{"compound": "CH3 adsorbed on Ru(0001) precovered with 1.9 (EtCp) per nm²", "system": "1.59 nm² cell", "method": "rev-vdW-DF2", "remark": "this method missed its lab check on clean surfaces; the clean surface's cell may differ in width", "shift in adsorption energy vs. the clean surface (positive if weaker) [eV]": 0.25}
{"compound": "MoCl4 adsorbed on Mo(110) precovered with 6.2 O per nm²", "system": "1.12 nm² cell", "method": "optB88-vdW//rev-vdW-DF2", "remark": "the same calculation in rev-vdW-DF2 missed its lab check on clean surfaces; the layer rearranges into a higher form than its reference, and a lower one may exist; it may split as it lands; an adsorbed state may be short-lived", "shift in adsorption energy vs. the clean surface (positive if weaker) [eV]": 1.10}